Computed values

* orthorhombic HPN2 (space group P212121): PET-OMat-S (machine-learned potential) formation energy -0.45 eV/atom
* orthorhombic HfZr3NbN5 (space group Imm2): SevenNet-l3i5 (machine-learned potential) formation energy -1.58 eV/atom
* Sc5Co (space group C2/m): HSE06 hybrid DFT (remark: doubtful: it includes the strain energy of another functional's geometry) formation energy -0.03 eV/atom
* orthorhombic InGa3Al2P6 (space group Pmm2): PBEsol+D3(BJ) formation energy -0.36 eV/atom
* trigonal LiTlZnSe2 (space group P3m1): rVV10 formation energy -0.75 eV/atom
* trigonal HfNb2C3 (space group P-3m1): r2SCAN meta-GGA formation energy -0.86 eV/atom
* Sc2Zn (space group Pnma): HSE06 hybrid DFT (remark: doubtful: it includes the strain energy of another functional's geometry) formation energy -0.31 eV/atom
* tetragonal Ag2CdGeTe4 (space group I-4): HSE06 hybrid DFT formation energy -0.27 eV/atom
* rhombohedral NaCeSe2 (space group R-3m): DFT (PBEsol) formation energy -1.56 eV/atom
* Pb8Se3S3Te2 (space group F222): HSE06 hybrid DFT formation energy -0.51 eV/atom
* rhombohedral BaMgAgGa (space group R3m): TM (remark: doubtful: it includes the strain energy of another functional's geometry) formation energy -0.21 eV/atom
* hexagonal RbScTe2 (space group P63/mmc): DFT (PBEsol) formation energy -1.24 eV/atom
* Co2ZnGe (space group P4/mmm): r2SCAN meta-GGA formation energy 0.02 eV/atom
* Ti3MoC4 (space group R-3m): r²SCAN+rVV10 formation energy -0.83 eV/atom
* monoclinic ordered AgBS0.5Se1.5 (space group C2): PBEsol+D3(BJ) (remark: doubtful: it includes the strain energy of another functional's geometry) formation energy -0.10 eV/atom
* tetragonal Al10As8BiP (space group P-4): DFT (PBEsol) formation energy -0.37 eV/atom